ωB97X-D3(BJ) run on the gas-phase protolysis Rh(CH2CHCH2)3 + CH3C(O)OH → Rh(CH2CHCH2)2(CH3C(O)O) + CH3CHCH2 finished: Rh–C bond distance (reacting bond, first reactant) = 2.13 Å, MBO(Rh–C) for the reacting bond in the first reactant = 1.77, Hirshfeld atomic charge on rhodium in reactant 1 = 0.39 e, d(H–O) of the reacting bond in the second reactant = 0.97 Å, Mayer bond order of the second reactant's reacting hydrogen–oxygen bond = 0.95